DFT results

tetragonal CaCu4Zn4 intermetallic in I4/m, (100) surface plane, 8.2 Å film
functional: HSE06 hybrid DFT
D(E) averaged from about 0.2 eV below to about 0.2 eV above EF: 0.285 states/eV per atom